## Mn₂FeCoAl₂ intermetallic (space group P4mm)
DFT-PBEsol results
magnetic moment: 0.61 μB/atom